Relaxed structures from a DFT study of interstitial O near the interface of amorphous Al2O3 on amorphous InGaZn4O7

They can include metastable forms and reference structures, such as a clean host or a free molecule. Learned potentials proposed many of the starting structures, and made any amorphous part.

A periodic cell (Al104Ga22In22O311Zn88, charge -1, net moment 1 μB), relaxed in HSE06:
547
Lattice="11 11 0 -11 11 0 0 0 25.5228" pbc="T T T"
Zn 3.564 4.393 0.032
Al -7.382 12.346 0.011
Al 3.622 12.342 0.026
Zn 3.569 15.389 0.048
O -5.488 14.885 0.15
Zn 0.555 1.341 0.171
O -2.442 7.745 0.155
Zn 0.55 12.328 0.161
O 5.524 14.897 0.172
O -2.433 18.763 0.157
Al -0.312 4.586 0.328
Al -0.313 15.586 0.31
Zn 2.224 6.991 0.383
Zn -0.488 7.904 0.427
Zn -5.908 8.612 0.363
Zn 5.08 8.641 0.352
Zn 2.228 17.975 0.366
Zn -0.486 18.906 0.43
Ga -4.363 11.48 0.487
Ga 6.646 11.493 0.491
O -4.003 9.712 0.554
O 7.009 9.727 0.559
In -3.435 5.805 0.665
In -3.44 16.811 0.652
O -7.797 8.842 0.763
O 3.194 8.85 0.764
O 2.995 5.611 1.416
O -4.996 7.179 1.416
O 5.987 7.215 1.383
Zn -2.376 13.254 1.418
Zn 8.61 13.294 1.407
O 2.99 16.613 1.421
O -7.048 12.863 1.668
O 3.969 12.85 1.682
O -0.569 1.55 1.808
O -0.559 12.52 1.791
O -3.23 14.927 2.033
O -3.23 3.979 2.06
O -0.125 4.472 2.108
O 0.884 7.596 2.087
In -3.243 8.436 2.092
In 7.74 8.431 2.099
O -4.149 12.336 2.091
O 6.879 12.354 2.089
O -0.121 15.477 2.083
O 0.873 18.604 2.093
In -5.274 14.188 2.248
In 5.714 14.187 2.288
Zn 4.465 6.526 2.368
Zn 4.459 17.499 2.391
O -2.337 6.574 2.533
O -2.453 17.523 2.493
Zn 1.372 5.69 2.576
Zn -8.611 8.899 2.61
Zn 2.378 8.911 2.622
Zn 1.355 16.693 2.574
Zn -0.243 10.887 2.812
Zn 10.7 10.883 2.76
O -1.453 9.354 2.917
O -1.454 20.326 2.937
O -9.326 10.686 3.014
O 1.708 10.695 3.004
Ga -7.945 11.966 3.025
Zn 0.335 2.783 3.148
Ga 3.071 11.968 3.054
Zn 0.343 13.779 3.104
O 4.825 15.845 3.333
O -6.103 15.883 3.287
Zn -0.493 7.704 3.538
In -2.047 4.822 3.632
O -7.206 7.899 3.626
O 3.811 7.917 3.619
O -4.044 9.553 3.607
O 6.976 9.578 3.627
In -2.076 15.795 3.609
Zn -0.457 18.716 3.575
O 2.182 2.447 3.781
O -6.619 10.995 3.815
Zn -4.716 11.617 3.831
O 2.191 13.462 3.778
O 4.426 11.033 3.85
Zn 6.347 11.647 3.862
O -5.513 13.541 4.346
O 1.987 5.448 4.439
Zn -5.693 8.908 4.442
Zn 5.307 8.942 4.437
O 5.668 13.526 4.357
O 1.905 16.486 4.462
In 3.483 3.839 4.611
Ga -2.36 10.006 4.56
Ga 8.656 9.986 4.593
O -0.829 14.317 4.575
O -0.78 3.391 4.679
In 3.346 14.896 4.721
Zn -5.244 5.693 4.824
O -0.721 11.132 4.78
O 10.28 11.163 4.751
Zn -5.217 16.716 4.824
O 0.937 8.369 4.859
O -1.064 17.332 4.931
O 0.949 19.416 4.884
O -1.005 6.291 5.007
Zn 2.622 7.306 5.075
Zn -9.954 10.364 5.119
Zn 2.605 18.317 5.103
O -3.402 5.034 5.274
Zn 0.973 10.302 5.312
O -3.33 11.434 5.277
O -3.423 15.974 5.265
O 7.698 11.393 5.376
O -4.669 7.353 5.55
O 6.398 7.359 5.556
In 0.412 4.817 5.726
O -2.071 8.606 5.725
Zn -6.751 11.452 5.706
Zn 4.271 11.468 5.732
In 0.314 15.797 5.749
O -2.042 19.63 5.794
Ga -2.89 6.865 5.89
Zn 9.422 12.521 5.94
Zn -1.564 12.588 5.888
Ga -2.822 17.824 5.898
O 4.645 4.656 6.077
O 4.663 15.626 6.091
O 5.098 9.729 6.199
O -5.848 9.771 6.172
O -8.602 11.218 6.2
O 2.421 11.232 6.222
In -4.568 14.205 6.185
In 6.468 14.218 6.183
In -0.268 7.903 6.582
O 1.89 14.595 6.637
In -0.229 18.977 6.62
O 1.808 3.575 6.688
O 3.26 7.722 6.847
O -7.714 7.769 6.852
Zn 6.638 10.802 6.921
Zn -4.335 10.896 6.898
Zn 1.523 1.655 7.045
O -5.69 12.475 6.994
O 5.383 12.457 7.026
Zn 1.518 12.687 7.036
Zn 5.356 8.111 7.216
Zn -5.664 8.177 7.231
O -2.916 13.288 7.155
O 8.201 13.454 7.152
O -1.127 15.359 7.164
O 0.574 6.147 7.421
O 0.738 9.463 7.439
Zn 2.798 9.584 7.444
O 0.655 17.253 7.403
Zn -8.252 9.606 7.471
O -0.297 1.47 7.604
O -0.296 12.435 7.569
O 0.755 20.469 7.574
O -2.25 6.931 7.709
O -2.272 17.935 7.74
Zn 4.699 5.124 7.967
Zn 4.716 16.142 7.967
Zn 2.339 6.788 8.238
O -4.732 15.051 8.184
O 6.283 15.06 8.188
Zn 2.36 17.826 8.248
O -4.22 9.706 8.435
Ga 1.98 3.835 8.537
O -5.367 6.789 8.529
O 5.612 6.762 8.548
O 6.774 9.671 8.47
Zn -1.309 13.891 8.499
Ga 1.988 14.869 8.509
Zn -1.294 2.864 8.55
Zn 0.043 10.827 8.623
Zn -6.759 12.192 8.579
Zn 4.235 12.197 8.576
Zn 0.038 21.851 8.681
Zn -3.668 5.645 8.833
Zn 6.998 13.374 8.806
O -7.16 10.309 8.935
O 3.844 10.313 8.924
O -8.443 13.12 8.913
O 2.566 13.147 8.898
Zn -3.986 13.406 8.858
Zn -3.677 16.642 8.851
Zn -0.769 16.675 8.862
Zn -0.725 5.721 8.966
O 3.13 5.122 9.12
In -2.687 8.536 9.114
In 8.341 8.525 9.13
O 3.156 16.136 9.108
O -2.194 4.481 9.347
O 0.411 4.012 9.44
O 0.455 15.055 9.466
O -2.27 15.506 9.501
O -1.475 10.112 9.696
O 9.502 10.138 9.725
O 2.371 7.75 9.854
O -5.32 12.419 9.946
O 5.683 12.423 9.935
O 2.421 18.722 9.9
Zn -5.286 10.264 10.09
Zn 5.713 10.255 10.102
O -2.412 13.053 10.097
O 8.568 13.052 10.088
O 1.177 10.971 10.24
O -0.525 18.074 10.235
O -0.516 7.114 10.285
O -9.823 10.971 10.287
O -3.443 7.11 10.404
Zn -5.461 7.294 10.397
Zn 5.544 7.298 10.408
O -3.46 18.152 10.444
In -8.142 9.615 10.706
In 2.854 9.631 10.686
Ga -2.412 11.375 10.807
Ga 8.564 11.384 10.846
In -8.852 12.694 10.995
In 2.135 12.713 10.966
Ga 1.097 18.25 11.048
Ga -2.569 3.686 11.112
Ga 1.121 7.264 11.075
Zn 3.49 5.103 11.235
O -6.214 8.863 11.249
O 4.76 8.86 11.249
Ga -2.572 14.688 11.169
Zn 3.475 16.123 11.213
Zn 0.415 4.408 11.4
Zn -0.202 9.963 11.381
O -3.804 10.396 11.366
O 7.161 10.431 11.409
Ga -5.602 13.46 11.423
Ga 5.402 13.482 11.398
O -4.401 14.868 11.431
O 6.614 14.897 11.365
Zn 0.403 15.422 11.401
Zn -0.219 20.965 11.414
O -7.3 14.18 11.522
O 3.706 14.199 11.516
Zn -1.998 6.966 11.718
Zn -1.979 17.93 11.701
O -7.517 11.318 11.841
O 3.469 11.336 11.82
O -1.396 4.937 11.853
O -6.042 6.154 11.941
O -1.385 15.947 11.926
O 4.952 6.152 11.951
O 1.214 8.819 12.047
O 1.194 19.797 12.039
O 1.726 5.772 12.064
O 1.725 16.781 12.076
O 0.73 2.662 12.171
O -1.198 11.408 12.173
O 9.796 11.426 12.191
O 0.727 13.66 12.166
O -1.585 8.648 12.661
O -1.585 19.633 12.651
Zn -4.526 5.304 12.782
Zn -4.529 16.311 12.804
O -2.534 2.641 12.901
O -2.521 13.628 12.924
Zn -6.256 7.86 12.979
Zn 4.729 7.861 12.98
Zn -3.235 9.601 13.026
Zn 7.753 9.565 13.027
Ga -0.809 1.977 13.133
O 5.62 12.644 13.143
Ga -0.799 12.954 13.116
O -5.371 12.624 13.162
Al -6.886 11.54 13.441
Al 4.101 11.549 13.421
O -2.999 6.242 13.62
Zn 0.034 8.59 13.693
O -3.012 17.236 13.657
Zn 0.034 19.573 13.695
Zn -1.332 5.293 13.802
O 3.012 7.543 13.896
Zn -1.332 16.308 13.852
O 3.028 18.546 13.898
Al 2.015 6.078 14.044
Al 2.027 17.082 14.028
O -4.651 8.334 14.113
O 6.33 8.336 14.11
Ga -3.882 13.425 14.131
Ga 7.114 13.421 14.118
Zn -6.69 14.257 14.098
Zn 4.305 14.26 14.069
Zn 1.565 2.704 14.157
O 2.73 4.437 14.248
O 0.233 6.68 14.242
Zn 1.554 13.719 14.155
O 4.221 10.004 14.345
O -7.817 12.669 14.306
O 3.172 12.676 14.292
O 6.189 15.07 14.343
O 2.737 15.445 14.254
O 0.254 17.684 14.278
O 0.191 1.265 14.443
O -0.452 3.753 14.404
O -6.766 9.995 14.355
O 0.186 12.263 14.443
O -0.425 14.767 14.424
O -4.818 15.064 14.362
O -3.774 10.64 14.623
O 7.22 10.635 14.617
O 1.248 20.641 14.841
O 1.242 9.642 14.851
Al -3.426 7.322 14.976
Al -8.137 8.932 14.957
Al 2.858 8.933 14.955
Al -3.454 18.325 14.993
Al -5.2 9.765 15.258
Al 5.788 9.773 15.254
Al -10.625 11.008 15.568
Al 0.372 11.014 15.573
O -3.203 12.892 15.787
O 7.799 12.887 15.772
O -1.96 7.838 15.852
O -2.002 18.848 15.873
O 4.338 5.69 16.023
O 1.822 6.013 16.004
O -1.28 10.433 15.977
O 9.723 10.43 15.97
Al -2.87 11.186 15.998
Al 8.131 11.18 15.986
O 4.364 16.69 16.025
O 1.869 17.022 16.029
Al -0.236 3.789 16.12
Al 0.19 6.717 16.063
Al -0.219 14.792 16.135
Al -5.109 15.781 16.071
Al 5.904 15.775 16.056
Al 0.24 17.708 16.092
Al 2.96 4.439 16.16
O -4.166 6.373 16.241
O -6.413 14.248 16.18
O 4.594 14.242 16.162
Al 2.986 15.43 16.159
O -4.215 17.385 16.246
O 1.494 3.265 16.275
O 1.509 14.268 16.284
O -0.901 5.432 16.595
O -7.819 8.429 16.603
O 3.177 8.421 16.598
O -5.663 11.169 16.565
O 5.331 11.17 16.559
O -0.871 16.442 16.622
O -4.649 8.899 16.706
O 6.334 8.902 16.704
O -3.604 4.155 16.978
Al -1.267 8.971 16.974
O -3.594 15.172 16.983
Al -1.272 19.969 16.973
O 0.33 8.196 17.074
O -10.081 11.542 17.07
O 0.912 11.551 17.075
Al -6.157 12.785 17.124
Al 4.842 12.785 17.117
O 0.333 19.202 17.075
O -1.148 2.882 17.248
O -1.147 13.896 17.259
Al 3.5 6.494 17.412
Al 3.493 17.491 17.401
Al 1.62 2.006 17.54
Al -2.467 5.381 17.534
Al 1.626 13.008 17.546
Al 7.965 13.54 17.523
Al -3.032 13.553 17.53
Al -2.439 16.375 17.556
O -3.263 10.998 17.737
O 7.737 11.002 17.728
Al -4.589 7.46 17.798
Al 6.411 7.458 17.796
Al 1.92 8.655 17.836
Al 1.924 19.66 17.841
O 3.063 4.731 17.945
O 3.084 15.721 17.948
Al -4.92 10.245 17.981
Al 6.078 10.244 17.976
O -7.712 12.536 17.951
O 3.291 12.535 17.952
O -4.826 13.346 18.212
O 6.17 13.338 18.209
O -5.992 6.574 18.44
O 5.01 6.569 18.446
O -3.232 6.601 18.576
O 2.41 7.198 18.629
O -3.227 17.598 18.573
O 2.408 18.196 18.627
O -1.512 9.432 18.674
O -1.512 20.435 18.673
O 2.214 10.037 18.845
O 1.091 2.944 18.934
O -8.781 10.039 18.851
O 1.095 13.943 18.941
Al -0.808 3.08 19.099
O -1.842 4.579 19.09
O -5.014 8.825 19.083
O 5.992 8.823 19.082
O -2.208 12.897 19.085
O 8.79 12.898 19.082
Al -0.803 14.076 19.11
O -1.836 15.577 19.111
Al -2.061 11.137 19.239
Al 8.939 11.138 19.235
O -5.911 11.136 19.328
O 5.088 11.13 19.325
Al -7.671 11.344 19.258
Al 3.329 11.338 19.256
Al 2.506 4.187 19.497
Al 2.514 15.187 19.499
Al -5.263 14.099 19.724
Al 5.738 14.097 19.72
O -4.556 4.692 20.05
O 1.131 5.298 20.073
Al -2.823 5.628 20.148
Al -5.816 5.931 20.073
Al 5.185 5.932 20.08
Al -0.993 8.505 20.066
O -7.058 14.105 20.108
O 3.945 14.102 20.113
O -4.556 15.693 20.056
O 1.135 16.295 20.073
Al -0.995 19.509 20.066
O 0.732 8.413 20.154
Al -2.827 16.632 20.154
O 0.731 19.415 20.153
Al 2.027 6.959 20.335
O -0.326 11.253 20.265
O 10.674 11.256 20.262
Al 2.026 17.958 20.334
Al -9.822 10.15 20.427
Al 1.179 10.147 20.427
O -1.666 6.997 20.462
O -1.669 18.002 20.464
O 3.566 5.574 20.636
Al -5.956 8.637 20.567
Al 5.047 8.639 20.566
O -3.242 10.808 20.557
O 7.759 10.809 20.553
O 3.568 16.571 20.637
O -8.556 11.424 20.793
O 2.448 11.416 20.793
O -0.479 3.034 20.938
Al -4.892 11.342 20.865
Al 6.108 11.341 20.858
O -0.475 14.028 20.947
O -7.682 8.326 20.974
O 3.32 8.326 20.974
O -5.097 13.066 21.147
O 5.91 13.065 21.143
O -5.146 7.151 21.185
O 5.858 7.153 21.188
Al 0.561 4.363 21.42
Al 0.565 15.361 21.422
O -1.479 9.186 21.643
O -1.48 20.191 21.642
Al -0.258 1.432 21.662
O -5.703 9.981 21.654
O 5.3 9.983 21.653
Al -0.254 12.426 21.669
Al -6.742 13.626 21.845
Al 4.269 13.625 21.848
O 2.18 3.763 22.032
O -2.628 5.547 22.016
O 2.182 14.764 22.038
O -2.635 16.553 22.018
O 1.837 6.639 22.136
O 1.838 17.638 22.135
Al -1.971 7.293 22.184
Al -2.591 10.485 22.224
Al 8.41 10.49 22.222
Al -1.972 18.299 22.186
O -10.056 10.081 22.361
O 0.944 10.078 22.362
Al 3.28 5.331 22.503
O -1.763 12.124 22.525
O 9.234 12.132 22.517
Al 3.281 16.328 22.506
Al -8.656 11.322 22.583
Al 2.35 11.318 22.585
Al -8.016 8.059 22.743
Al 2.985 8.06 22.744
O -7.043 12.145 22.769
O 3.962 12.144 22.768
O -6.29 15.076 22.811
O 4.714 15.073 22.819
O 1.062 1.623 22.924
O 1.071 12.619 22.925
O -0.22 4.815 22.958
O -3.368 7.93 22.995
O 7.635 7.935 23.004
O -4.163 11.318 22.98
O 6.839 11.322 22.98
O -0.222 15.826 22.95
Al -5.023 7.207 23.074
Al 5.979 7.213 23.078
O -6.785 6.815 23.155
O 4.216 6.817 23.155
Al -2.051 4.588 23.339
O -0.561 7.489 23.262
Al -2.051 15.588 23.332
O -0.559 18.497 23.259
Al -0.385 9.303 23.365
Al -5.935 10.552 23.376
Al 5.07 10.558 23.375
O -3.446 14.376 23.39
O 7.552 14.381 23.395
Al -0.384 20.309 23.367
O -7.742 9.839 23.471
O 3.261 9.836 23.469
Al -3.104 12.656 23.541
Al 7.896 12.661 23.537
Al 0.82 17.358 23.646
Al 0.825 6.356 23.651
Al 1.641 3.272 23.76
Al 1.653 14.266 23.765
O -2.038 9.939 23.887
O 8.966 9.95 23.885
Al -4.96 15.213 23.991
Al 6.039 15.216 24.005
O 2.273 5.087 24.075
O -5.25 8.854 24.075
O 5.755 8.866 24.073
O 2.277 16.087 24.081
O -4.456 5.874 24.202
O 1.944 7.861 24.213
O -4.459 16.872 24.199
O 1.944 18.865 24.211
Al -3.302 8.877 24.541
Al 7.704 8.889 24.547
O -7.988 13.738 24.745
O 3.022 13.738 24.758
Al -8.879 9.566 24.99
Al 2.118 9.567 24.987
O 0.391 3.167 25.085
O -1.926 4.737 25.119
O 0.298 9.527 25.072
O -5.957 11.402 25.064
O 5.05 11.405 25.068
O 0.39 14.163 25.073
O -1.926 15.746 25.105
O 0.3 20.532 25.075
O -2.995 12.458 25.26
O 8.014 12.471 25.256
O 0.341 6.154 25.414
O 2.175 11.322 25.446
O 0.343 17.159 25.407
O -8.828 11.321 25.467
